Calculated properties

F-terminated amorphous Al$_2$O$_3$ (7.2 F nm⁻²), reaction F* + RuO4 → RuO4F* (bound by one of its O in the place of that F), 1.11 nm² periodic slab, gas held at 10 Pa
functional: transition-state theory on HSE06-D3(BJ)//r²SCAN+rVV10
remark: r2SCAN+rVV10 missed its lab check on sticking probabilities; one patch of a glass that a learned potential made; the product can fall back, so it assumes a further step that takes 1 s; the slab has a lower form
log10 of the net rate per site in s⁻¹, ignoring competing reactions (150 °C): -12.7
log10 of the net rate per site in s⁻¹, ignoring competing reactions (250 °C): -12.7
log10 of the net rate per site in s⁻¹, ignoring competing reactions (350 °C): -12.7
log10 of the net rate per site in s⁻¹, ignoring competing reactions (450 °C): -12.7

amorphous SiO2 with 4.1 OH per nm², reaction O-[C5H15N2Si]* + MoCl5 → O-MoCl4* + [C5H15N2Si]Cl at a full inhibitor layer of tris(dimethylamino)(methyl)silane (bound by SiMe(NMe2)3 + H* → SiC5H15N2* + C2H7N; 1.4 per nm²), less one molecule per cell,, 1.45 nm² cell, gas at 10 Pa
functional: transition-state theory on HSE06-D3(BJ)//r²SCAN+rVV10
remark: not checked against measurements; one patch of a glass that a learned potential made; the slab has a lower form; with estimated vibrations
log10 of the net rate per site in s⁻¹, ignoring competing reactions (250 °C): -19.9
log10 of the net rate per site in s⁻¹, ignoring competing reactions (400 °C): -15.7
log10 of the net rate per site in s⁻¹, ignoring competing reactions (550 °C): -13.1

1 ML H(fcc)/Ru(0001), reaction MoCl5 → MoCl4* + Cl*, 1.01 nm² periodic slab, gas held at 10 Pa
functional: transition-state theory on optB88-vdW//r²SCAN+rVV10
remark: r2SCAN+rVV10 missed its lab check on sticking probabilities; another reaction may be faster; crowded by its periodic images; the adsorbed molecule is an ion; the product can fall back, so it assumes a further step that takes 1 s
log10 of the net rate per site in s⁻¹, ignoring competing reactions (150 °C): -4.3
log10 of the net rate per site in s⁻¹, ignoring competing reactions (250 °C): -5.9
log10 of the net rate per site in s⁻¹, ignoring competing reactions (350 °C): -7.0
log10 of the net rate per site in s⁻¹, ignoring competing reactions (450 °C): -7.8

bare Cu(111), reaction Hhfac → C5HF6O2* + H* (by C-H scission; Hhfac = hexafluoroacetylacetone (enol)), 0.88 nm² cell, gas at 10 Pa
functional: transition-state theory on r²SCAN+rVV10
remark: this method missed its lab check on sticking probabilities; assumes that the H is carried off; with estimated vibrations
log10 of the net rate per site in s⁻¹, ignoring competing reactions (150 °C): -7.9
log10 of the net rate per site in s⁻¹, ignoring competing reactions (250 °C): -6.4
log10 of the net rate per site in s⁻¹, ignoring competing reactions (350 °C): -5.4
log10 of the net rate per site in s⁻¹, ignoring competing reactions (450 °C): -4.6

bare TiN(100), reaction [C4H12NSi]* + Hf(NMe2)4 → NMe2* + [C4H12NSi]Hf(NMe2)3* (Hf(NMe2)4 = tetrakis(dimethylamido)hafnium) at a full inhibitor layer of bis(dimethylamino)dimethylsilane (bound by SiMe2(NMe2)2 → SiC4H12N* + C2H6N*; 1.1 per nm²), less one molecule per cell,, 1.78 nm² cell, gas at 10 Pa
functional: transition-state theory on rev-vdW-DF2//r²SCAN+rVV10
remark: not checked against measurements; from a constrained structure, not a true saddle; its electronic state is in doubt; the final products' energy is unknown; with estimated vibrations
log10 of the net rate per site in s⁻¹, ignoring competing reactions (150 °C): -45.1
log10 of the net rate per site in s⁻¹, ignoring competing reactions (250 °C): -34.0
log10 of the net rate per site in s⁻¹, ignoring competing reactions (350 °C): -26.5

amorphous Si$_3$N$_4$ with 4.3×10¹⁴ cm⁻² NH$_2$ and 4.3×10¹⁴ cm⁻² NH, reaction N-H* + Ru(EtCp)(dmpd) → N-Ru(EtCp)* + Hdmpd (Ru(EtCp)(dmpd) = (2,4-dimethylpentadienyl)(ethylcyclopentadienyl)ruthenium) at a full inhibitor layer of acetic acid (bound by AcOH + NH2* → C2H3O2* + NH3; 4.3 per nm²), 1.16 nm² periodic slab, gas held at 10 Pa
functional: transition-state theory on r²SCAN+rVV10
remark: not checked against measurements; from a constrained structure, not a true saddle; its edge-sharing tetrahedra may be unusually reactive; one patch of a glass that a learned potential made; the slab has a lower form; with estimated vibrations
log10 of the net rate per site in s⁻¹, ignoring competing reactions (150 °C): -24.9
log10 of the net rate per site in s⁻¹, ignoring competing reactions (250 °C): -20.3
log10 of the net rate per site in s⁻¹, ignoring competing reactions (350 °C): -17.2

amorphous HfO$_2$ with 6.7 OH/nm², reaction O-H* + HfCpCl3 → O-Hf(C5H5)Cl2* + HCl (HfCpCl3 = trichloro(cyclopentadienyl)hafnium) at a full inhibitor layer of (dimethylamino)trimethylsilane (bound by SiMe3(NMe2) + H* → SiC3H9* + C2H7N; 2.5 per nm²), 1.19 nm² periodic slab, gas held at 10 Pa
functional: transition-state theory on ωB97M-V//r²SCAN+rVV10
remark: not checked against measurements; from a constrained structure, not a true saddle; one patch of a glass that a learned potential made; with estimated vibrations
log10 of the net rate per site in s⁻¹, ignoring competing reactions (150 °C): -9.4
log10 of the net rate per site in s⁻¹, ignoring competing reactions (250 °C): -8.2
log10 of the net rate per site in s⁻¹, ignoring competing reactions (350 °C): -7.3

clean (110) facet of Mo, reaction Mo(C6H6)2 → C12H11Mo* + H* (by C-H scission) at a full inhibitor layer of butanethiol (bound by BuSH → C4H9S* + ½ H2; 5.9 per nm²), less one molecule per cell,, 1.54 nm² periodic slab, gas held at 10 Pa
functional: transition-state theory on r²SCAN+rVV10
remark: not checked against measurements; a spectator ligand has slipped on or left its metal; a structure isn't fully relaxed; assumes that the H is carried off; with estimated vibrations
log10 of the net rate per site in s⁻¹, ignoring competing reactions (150 °C): -29.0
log10 of the net rate per site in s⁻¹, ignoring competing reactions (250 °C): -23.7
log10 of the net rate per site in s⁻¹, ignoring competing reactions (350 °C): -20.0

amorphous Ta$_2$O$_5$ with 4.7 OH/nm², reaction O-H* + Hf(NMe2)4 → O-Hf(NMe2)3* + HNMe2 (Hf(NMe2)4 = tetrakis(dimethylamido)hafnium) at a full inhibitor layer of acetylacetone (enol) (bound by Hacac + OH* → C5H7O2* + H2O; 3.1 per nm²), 1.27 nm² periodic slab, gas held at 10 Pa
functional: transition-state theory on rev-vdW-DF2//r²SCAN+rVV10
remark: not checked against measurements; from a constrained structure, not a true saddle; one patch of a glass that a learned potential made; the separated products may be too high; the slab has a lower form; with estimated vibrations
log10 of the net rate per site in s⁻¹, ignoring competing reactions (150 °C): -7.4
log10 of the net rate per site in s⁻¹, ignoring competing reactions (250 °C): -7.3
log10 of the net rate per site in s⁻¹, ignoring competing reactions (350 °C): -7.2

amorphous TiO$_2$ with 4.1 OH/nm², reaction C4H9S* → C4H8 + S* + H* at a full inhibitor layer of butanethiol (bound by BuSH + OH* → C4H9S* + H2O; 2.7 per nm²), 1.46 nm² supercell
functional: transition-state theory on ωB97M-V//r²SCAN+rVV10
remark: r2SCAN+rVV10 missed its lab check on layers' densities and losses; one patch of a glass that a learned potential made; other bonds change too; the loss may only thin the layer; with estimated vibrations
log10 of the net rate per site in s⁻¹, ignoring competing reactions (150 °C): -16.1
log10 of the net rate per site in s⁻¹, ignoring competing reactions (250 °C): -10.6
log10 of the net rate per site in s⁻¹, ignoring competing reactions (350 °C): -6.8
log10 of the net rate per site in s⁻¹, ignoring competing reactions (450 °C): -4.1

clean (110) facet of W, reaction Hf(NMe2)4 → Hf(NMe2)3* + NMe2* (Hf(NMe2)4 = tetrakis(dimethylamido)hafnium) at a full inhibitor layer of 1,3-dimethylimidazol-2-ylidene (bound by IMe → C5H7N2* + ½ H2; 3.4 per nm²), less one molecule per cell,, 1.48 nm² periodic slab, gas held at 10 Pa
functional: transition-state theory on rev-vdW-DF2//r²SCAN+rVV10
remark: not checked against measurements; the product can fall back, so it assumes a further step that takes 1 s; with estimated vibrations
log10 of the net rate per site in s⁻¹, ignoring competing reactions (150 °C): -28.6
log10 of the net rate per site in s⁻¹, ignoring competing reactions (250 °C): -26.9
log10 of the net rate per site in s⁻¹, ignoring competing reactions (350 °C): -25.7